First-principles data

Crystal & Case & Method & Remark & Result \\
\hline
gas-phase reaction La(Me-amd)3 + H2O → La(OH)(Me-amd)2 + HMe-amd & Me-amd: N,N'-dimethylacetamidinato & transition-state theory on r²SCAN-D4//PBE0-D3(BJ) & not checked against measurements; the saddle lies below the separated products; the reactants first form a complex; the barrier from the reactants' complex may be much higher & log10 of the reaction frequency per molecule (s⁻¹) in 100 Pa of co-reactant at 300 °C 6.8; log10 of the reaction frequency per molecule (s⁻¹) in 100 Pa of co-reactant at 400 °C 5.9 \\
gas-phase reaction SiH2I2 + H2O → SiH2I(OH) + HI & - & transition-state theory on ωB97M-V//PBE0-D3(BJ) & not checked against measurements; the barrier from the reactants' complex may be much higher & log10 of the reaction frequency per molecule (s⁻¹) in 100 Pa of co-reactant at 200 °C -2.4; log10 of the reaction frequency per molecule (s⁻¹) in 100 Pa of co-reactant at 300 °C -1.5; log10 of the reaction frequency per molecule (s⁻¹) in 100 Pa of co-reactant at 400 °C -0.9 \\